DFT results

Within r²SCAN+rVV10, At4 Cs2 Eu1 in I4/mmm is found to have an electron effective mass for density of states calculations of 0.28 mₑ, a conduction band effective density of states Nc at 300 K of 3.8e+18 per cm³, a gap to the next-higher conduction band in the same spin channel of 0.13 eV, a valence band DOS mass of 37 mₑ, an effective density of states for holes at T = 300 K of 5.6e+21 per cm³ and a separation of the two highest valence bands in the VBM spin channel of 0.00 eV.

Within r2SCAN, LaRhF6 in R-3 is found to have an electron effective mass for density of states calculations of 8.7 mₑ, a conduction band effective density of states Nc at 300 K of 6.4e+20 per cm³, an energy difference between the first and second conduction bands of 0.00 eV, a hole effective mass mp* of 22 mₑ, a valence band DOS mass of 36 mₑ and an effective density of states for holes at T = 300 K of 5.5e+21 per cm³.